{"formula": "C6H6 on Mo(110)", "xc": "rev-vdW-DF2", "d_min(C–Mo), adsorbate C to surface Mo [Å]": 2.20, "longest intra-adsorbate C-C bond length [Å]": 1.46}